Computed values

| Formula | Symmetry | Case | Functional | Remark | Result |
|---|---|---|---|---|---|
| nitrogen interstitial in the subsurface region of Ru(101̄0) | - | most favorable subsurface site in the top 2.15 Å for the most weakly adsorbed atom at a coverage of 4.3 N atoms per nm² (3 per supercell), the rest left on the surface | r²SCAN+rVV10 on rescaled rev-vdW-DF2 geometries | the same calculation in rev-vdW-DF2 missed its lab check on pure metals | ΔE relative to on-surface N 1.56 eV |
| O vacancy with 2 N in place of 2 O beside it near the interface of amorphous Al2O3 on monolayer MoS2 | - | at a depth of 1.5 Å in amorphous Al₂O₃ from interface 1 | HSE06+D3(BJ) | one site in one model; includes a wider rearrangement of the stack; a lower structure may be missing; not checked against measurements | passivation reaction energy (negative if exothermic) exchanging atoms with N2 molecules and O2 molecules (Fermi level at mid-gap of monolayer MoS2) 9.28 eV |
| titanium aluminum nitride (Ti₂AlN) | #194 | Hf_Al defect | DFT (r2SCAN) | - | net Bader charge of hafnium -0.08 e; Hf magnetic moment 0 μ_B; relaxation volume 5.9 Å3; shortest Hf-Ti interatomic distance 2.86 Å; shortest Hf-Al interatomic distance 2.98 Å |
| non-crystalline GeSe | - | reaction Ge-Ge + NH3 → Ge-NH2 + H-Ge of one molecule with one Ge-Ge bond, at one 2.5 Å bond picked for a low transition state, with the attacked Ge bonded to 4 Ge, and the leaving Ge to 3 Se and 1 Ge at angles of 92°, 93° and 148° to the bond | PBE0-D3(BJ) on r²SCAN+rVV10 geometries | a learned potential made the glass; a higher saddle may lie on the way | calculated Γ-point band gap of the cell at the transition state 2.00 eV |